{"formula": "wurtzite GaN", "case": "Niᵢ, most stable geometry for each charge state", "xc": "HSE06", "remark": "not checked against measurements", "ΔE^f (q = 0, hydrostatic, ΔV/V_0 = -1.5%) [meV]": 242, "ΔE^f (q = 0, hydrostatic, ΔV/V_0 = +1.5%) [meV]": -238, "change in defect formation energy at -2% biaxial strain in the (001) plane for charge state 0 [meV]": 508, "change in defect formation energy at +2% biaxial strain in the (001) plane for charge state 0 [meV]": -504, "strain-induced shift in formation energy for the lowest-energy defect orientation, uniaxial stress along [100], -1% strain, q = 0 [meV]": 62, "strain-induced shift in formation energy for the lowest-energy defect orientation, uniaxial stress along [100], +1% strain, q = 0 [meV]": -117}
{"formula": "3C-SiC", "sg": "F-43m", "case": "Co on Si's site, in its lowest form at each charge", "xc": "HSE06", "remark": "not checked against measurements", "ΔE^f (q = 0, hydrostatic, ΔV/V_0 = -1.5%) [meV]": 25, "ΔE^f (q = 0, hydrostatic, ΔV/V_0 = +1.5%) [meV]": -28, "ΔE_f at -2% biaxial strain in the (001) plane, lowest-energy defect orientation, q = 0 [meV]": -161, "ΔE_f at +2% biaxial strain in the (001) plane, lowest-energy defect orientation, q = 0 [meV]": -150, "strain-induced shift in formation energy for the lowest-energy defect orientation, uniaxial stress along [110], -1% strain, q = 0 [meV]": -39}
{"formula": "wurtzite AlN", "case": "(Vac(Al)–Mg(Al)) defect complex, most stable geometry for each charge state", "xc": "HSE06", "remark": "the spin is unsure; not checked against measurements", "ΔE^f (q = 0, hydrostatic, ΔV/V_0 = -1.5%) [meV]": 209, "ΔE^f (q = 0, hydrostatic, ΔV/V_0 = +1.5%) [meV]": -221, "change in defect formation energy at -2% biaxial strain in the (001) plane for charge state 0 [meV]": 426, "change in defect formation energy at +2% biaxial strain in the (001) plane for charge state 0 [meV]": -541, "strain-induced shift in formation energy for the lowest-energy defect orientation, uniaxial stress along [100], -1% strain, q = 0 [meV]": 79, "strain-induced shift in formation energy for the lowest-energy defect orientation, uniaxial stress along [100], +1% strain, q = 0 [meV]": -95}
{"formula": "monoclinic HfO₂", "case": "Si(Hf), most stable geometry for each charge state", "xc": "HSE06", "remark": "the supercell may bias an open shell's anisotropy; not checked against measurements", "formation energy relative to the unstrained crystal at -1.5% hydrostatic volume strain, charge -1, Fermi energy at the valence band edge [meV]": 86, "formation energy relative to the unstrained crystal at +1.5% hydrostatic volume strain, charge -1, Fermi energy at the valence band edge [meV]": -72, "ΔE_form (-2% biaxial strain, (001) plane, q = -1, E_F at VBM) [meV]": 44, "ΔE_form (+2% biaxial strain, (001) plane, q = -1, E_F at VBM) [meV]": -122, "change in defect formation energy at -1% strain under uniaxial stress along [100], charge state -1, Fermi level at the VBM [meV]": 74, "change in defect formation energy at +1% strain under uniaxial stress along [100], charge state -1, Fermi level at the VBM [meV]": -76}
{"formula": "diamond cubic Si", "sg": "Fd-3m", "case": "C on Si's site next to N on Si's site, in its lowest form at each charge", "xc": "HSE06", "formation energy relative to the unstrained crystal at -1.5% hydrostatic volume strain, charge -1, Fermi energy at the valence band edge [meV]": -357, "formation energy relative to the unstrained crystal at +1.5% hydrostatic volume strain, charge -1, Fermi energy at the valence band edge [meV]": 340, "E_f(ε) − E_f(0) for charge state q = -1 with E_F at the VBM, biaxial strain ε = -2% in the (001) plane, most favorable orientation [meV]": -724, "E_f(ε) − E_f(0) for charge state q = -1 with E_F at the VBM, biaxial strain ε = +2% in the (001) plane, most favorable orientation [meV]": 374, "formation energy at -1% strain under [110] uniaxial stress relative to the unstrained crystal, charge state -1, energetically most favourable orientation, Fermi level at the valence band maximum [meV]": -318, "formation energy at +1% strain under [110] uniaxial stress relative to the unstrained crystal, charge state -1, energetically most favourable orientation, Fermi level at the valence band maximum [meV]": -13}
{"formula": "monoclinic ZrO2", "sg": "P21/c", "case": "C on O's site next to N on O's site, in its lowest form at each charge", "xc": "HSE06", "remark": "not checked against measurements", "formation energy relative to the unstrained crystal at -1.5% hydrostatic volume strain, charge +1, Fermi energy at the valence band edge [meV]": 26, "formation energy relative to the unstrained crystal at +1.5% hydrostatic volume strain, charge +1, Fermi energy at the valence band edge [meV]": -41, "ΔE_form (-2% biaxial strain, (001) plane, q = +1, E_F at VBM) [meV]": -128, "ΔE_form (+2% biaxial strain, (001) plane, q = +1, E_F at VBM) [meV]": 65, "change in defect formation energy at -1% strain under uniaxial stress along [100], charge state +1, Fermi level at the VBM [meV]": 7, "change in defect formation energy at +1% strain under uniaxial stress along [100], charge state +1, Fermi level at the VBM [meV]": -11}
{"formula": "alpha-Al₂O₃", "case": "Ta(Al), most stable geometry for each charge state", "xc": "HSE06", "remark": "the supercell may bias an open shell's anisotropy; not checked against measurements", "formation energy relative to the unstrained crystal at -1.5% hydrostatic volume strain, charge +1, Fermi energy at the valence band edge [meV]": 235, "formation energy relative to the unstrained crystal at +1.5% hydrostatic volume strain, charge +1, Fermi energy at the valence band edge [meV]": -226, "ΔE_form (-2% biaxial strain, (001) plane, q = +1, E_F at VBM) [meV]": 572, "ΔE_form (+2% biaxial strain, (001) plane, q = +1, E_F at VBM) [meV]": -342, "formation energy at -1% strain under [100] uniaxial stress relative to the unstrained crystal, charge state +1, energetically most favourable orientation, Fermi level at the valence band maximum [meV]": 78, "formation energy at +1% strain under [100] uniaxial stress relative to the unstrained crystal, charge state +1, energetically most favourable orientation, Fermi level at the valence band maximum [meV]": -76}
{"formula": "β-N₄Si₃", "case": "Al(Si), most stable geometry for each charge state", "xc": "HSE06", "remark": "not checked against measurements", "formation energy relative to the unstrained crystal at -1.5% hydrostatic volume strain, charge -1, Fermi energy at the valence band edge [meV]": 113, "formation energy relative to the unstrained crystal at +1.5% hydrostatic volume strain, charge -1, Fermi energy at the valence band edge [meV]": -113, "ΔE_form (-2% biaxial strain, (001) plane, q = -1, E_F at VBM) [meV]": 185, "ΔE_form (+2% biaxial strain, (001) plane, q = -1, E_F at VBM) [meV]": -206, "formation energy at -1% strain under [100] uniaxial stress relative to the unstrained crystal, charge state -1, energetically most favourable orientation, Fermi level at the valence band maximum [meV]": 8, "formation energy at +1% strain under [100] uniaxial stress relative to the unstrained crystal, charge state -1, energetically most favourable orientation, Fermi level at the valence band maximum [meV]": -45}